Simulation summary

Formula & Symmetry & Functional & Result \\
\hline
orthorhombic cesium gadolinium copper sulfide CsGd2CuS4 & No. 63 & r2SCAN+rVV10 & energy above hull (E_hull) 0.0 meV per atom; E_coh 5.13 eV per atom; mass per unit volume 5.43 g/cm³ \\
tetragonal F5NaNbORb2 & No. 107 & hybrid DFT (HSE06) & calculated minimum direct band gap 3.27 eV \\
tetragonal intermetallic MgMnPt2 & No. 139 & DFT (r2SCAN) & main component V_zz of the EFG tensor at Mg -0.53 ×10²¹ V/m²; asymmetry parameter η of the Mg EFG tensor 0.00; unsigned quadrupole coupling constant (QCC) of Mg 2.57 MHz; highest ν_NQR(Mg) 0.772 MHz; main component V_zz of the EFG tensor at Mn -2.08 ×10²¹ V/m²; asymmetry parameter η of the Mn EFG tensor 0.00 \\
orthorhombic intermetallic Mg4AgIn2 & No. 65 & DFT (r2SCAN) & mean Bader atomic volume of magnesium 8.4 Å3; mean Bader atomic volume of silver 42.3 Å3; mean Bader atomic volume of indium 41.0 Å3 \\
C13H6F5N & P-1 & r2SCAN+rVV10 & DOS effective mass m_d* of the conduction band 1.9 m0; effective density of states for electrons at T = 300 K 6.4e+19 per cm³; energy offset of the second conduction band from the first 0.31 eV; effective mass of holes 3.5 m0; valence-band density-of-states effective mass 6.4 m0; N_v at 300 K 4.1e+20 per cm³ \\
Ba6Au3Sn & P21/m & DFT (r2SCAN) & main component V_zz of the EFG tensor at Sn 8.53 ×10²¹ V/m²; asymmetry parameter η of the Sn EFG tensor 0.91 \\
monoclinic intermetallic Fe2Co3Ir4 & No. 12 & DFT (r2SCAN) & intraband plasma frequency 4.09 eV; r.m.s. Fermi speed 3.12 ×10⁵ m/s; ρλ 10.3 ×10⁻¹⁶ Ω m²; lowest plasma frequency ω_p 3.13 eV; ω_p,max 4.87 eV; electrical resistivity times electron mean free path (ρ·λ) for transport along the best axis 7.57 ×10⁻¹⁶ Ω m² \\
triclinic Fe2HNaO8P2 & No. 2 & r2SCAN+U & O 2p electron count per atom (filled states) 5.1; VBM-referenced center of mass of the occupied O 2p partial DOS -4.67 eV \\
trigonal HNRa2 & No. 164 & r2SCAN+rVV10 & atomic volume 25 Å³ per atom \\
Ba3PbCl4F4 & P4mm & DFT (r2SCAN) & heat of formation -3.2 eV per atom \\
hexagonal zirconium tin carbide Zr5Sn3C & No. 193 & DFT (r2SCAN) & shear modulus of elasticity 76.3 GPa; Young's modulus E 189 GPa; Poisson's coefficient ν 0.24; mass per unit volume 7.51 g/cm³; bulk modulus (K) 120 GPa; Ranganathan–Ostoja-Starzewski anisotropy index 0.02 \\
rhombohedral intermetallic Rh2IrIn4 & No. 166 & DFT (r2SCAN) & Rh 4d electron count per atom (filled states) 8.5; occupied Rh 4d band center relative to the Fermi level -2.16 eV; Ir 5d electron count per atom (filled states) 8.2; occupied Ir 5d band center relative to the Fermi level -2.40 eV; In 5s electron count per atom (filled states) 1.0; occupied In 5s band center relative to the Fermi level -6.36 eV \\
triclinic B4GdO12Sc3 & No. 2 & DFT (r2SCAN) & energy above hull (E_hull) 19 meV per atom; E_coh 7.01 eV per atom; mass per unit volume 4.13 g/cm³ \\
orthorhombic intermetallic HfTiW & No. 74 & DFT (r2SCAN) & unscreened Drude plasma energy 3.42 eV; minimum principal-axis bare plasma energy ħω_p,min 3.05 eV; lowest volume plasmon energy E_p 20.00 eV; solar-weighted absorptance of an optically thick sample 39 %; light transmittance τ_v of a 10 nm layer 16 %; width of the hyperbolic region 0.00 eV \\
tetragonal BCLaNi & No. 129 & DFT (r2SCAN) & unsigned quadrupole coupling constant (QCC) of Ni 2.99 MHz; highest ν_NQR(Ni) 1.50 MHz; main component V_zz of the EFG tensor at B -1.78 ×10²¹ V/m²; asymmetry parameter η of the B EFG tensor 0.00; unsigned quadrupole coupling constant (QCC) of B 1.74 MHz; highest ν_NQR(B) 0.872 MHz \\
orthorhombic scandium arsenide Sc3As2 & No. 62 & DFT (r2SCAN) & elastic stiffness C44 65.6 GPa; elastic stiffness C55 61.5 GPa; elastic stiffness C66 64.8 GPa \\
trigonal intermetallic LaGaSn & No. 156 & DFT (r2SCAN) & DOS at the Fermi level 0.038 per eV per atom \\
orthorhombic intermetallic Y11Zn4Al9 & No. 65 & DFT (r2SCAN) & DOS at the Fermi level 0.50 per eV per atom \\
Na4RhPu3S8 & R-3m & hybrid DFT (HSE06) & calculated band gap E_g 1.2 eV \\
monoclinic FLiNaNiO4P & No. 14 & r2SCAN+U & μ_0M 0.25 T \\
RbCdAuS2 & Pcca & r2SCAN+rVV10 & pressure coefficient of the band gap dE_g/dP -15.0 meV/GPa; calculated volume deformation potential of the band gap a_V 0.36 eV; calculated direct band gap deformation potential ∂E_g,dir/∂ln V -0.99 eV; bulk modulus (K) 24.1 GPa \\
orthorhombic intermetallic CoIr & No. 59 & DFT (r2SCAN) & Co 3d electron count per atom (filled states) 7.7; occupied Co 3d band center relative to the Fermi level -2.73 eV; Ir 5d electron count per atom (filled states) 7.9; occupied Ir 5d band center relative to the Fermi level -3.90 eV \\
ScZr14Ti & Amm2 & DFT (r2SCAN) & resistivity–mean free path product along the worst axis 32.9 ×10⁻¹⁶ Ω m²; spin polarization P of the electric current -5 % \\
orthorhombic GeLi2O4Pb & No. 31 & DFT (r2SCAN) & DOS effective mass m_d* of the conduction band 1.2 m0; effective density of states for electrons at T = 300 K 3.5e+19 per cm³; energy offset of the second conduction band from the first 0.00 eV; effective mass of holes 1.1 m0; valence-band density-of-states effective mass 4.7 m0; N_v at 300 K 2.5e+20 per cm³ \\